Simulation summary

formula  space group  theory  frequency of the lowest Γ-point optical mode [cm-1]  highest optical phonon frequency for q → 0 including the nonanalytic term [cm-1]
mercury dichloride  Pnma  r²SCAN+rVV10  10  376